Computed values

Crystal; System; Functional; Remark; Result
wurtzite AlN with an In cation site fraction of 16.7% and every dopant column along c fully occupied; stress-free, Al40In8N48 cell, single domain; DFT (r2SCAN); the same calculation in r2SCAN+rVV10 missed its lab check; "piezoelectric constant d33 5.1 pm/V; piezoelectric constant d31 -2.2 pm/V; piezoelectric constant d15 -3.1 pm/V; piezoelectric constant d33,f of a clamped film (along c) 3.87 pm/V"
wurtzite AlN doped with 4.17% Lu on the cation sites; stress-free, one quasi-random Al46Lu2N48 cell, single domain; hybrid DFT (HSE06); the same calculation in r2SCAN+rVV10 missed its lab check; "piezoelectric constant d33 6.2 pm/V; piezoelectric constant d31 -2.5 pm/V; piezoelectric constant d15 -2.8 pm/V; piezoelectric constant d33,f of a clamped film (along c) 4.54 pm/V"
polar orthorhombic (Pca21) HfO2; stress-free, single domain, axis 1 the long one and 3 along the polarization as counted from fluorite; DFT (PBEsol); not checked against measurements; "piezoelectric constant d33 -2.0 pm/V; piezoelectric constant d31 -2.5 pm/V; piezoelectric constant d32 -1.9 pm/V; piezoelectric constant d15 -2.4 pm/V; piezoelectric constant d24 7.5 pm/V; piezoelectric constant d33,f of a clamped film (along c) -3.42 pm/V"
polar Pca2₁ phase of Hf0.5Zr0.5O2 with 6.25 cat.% Sm and compensating vacancies on 1.56% of O sites; stress-free, one quasi-random Hf15Zr15Sm2O63 cell, single domain, axis 1 the long one and 3 along the polarization as counted from fluorite; hybrid DFT (HSE06); not checked against measurements; "piezoelectric constant d33 -1.8 pm/V; piezoelectric constant d31 -3.7 pm/V; piezoelectric constant d32 -2.2 pm/V; piezoelectric constant d15 -4.1 pm/V; piezoelectric constant d24 6.4 pm/V; piezoelectric constant d33,f of a clamped film (along c) -3.48 pm/V"